DFT results

An ordered monolayer of the carboxylic acid C7H6O2 (R-COOH → RCOO* + ½ H2, R = phenyl) on clean ruthenium (0001) surface was studied in rev-vdW-DF2 (remark: not checked against measurements; a small difference, which magnifies errors), where its ΔE per added molecule (3.17 → 3.97 molecules/nm², ΔE < 0 favorable) equals -2.3 eV and its ΔE per added molecule (3.97 → 4.54 molecules/nm², ΔE < 0 favorable) equals -1.4 eV.